Calculated properties

According to r²SCAN+D3(BJ), ZrSn3S8 in Cm, No. 8 has a volume per atom of 23.1 A^3/atom. According to r²SCAN+D3(BJ), Hf2TaSe6 in R-3 has a volume per atom of 23.9 A^3/atom. At the DFT-PBEsol level, In2BiSe2S2 in Imma, No. 74 shows a volume per atom of 27.1 A^3/atom. At the MACE-MPA-0 (machine-learned potential) level, ordered GaP0.8As0.2 in I-4m2, No. 119 shows a volume per atom of 21.4 A^3/atom.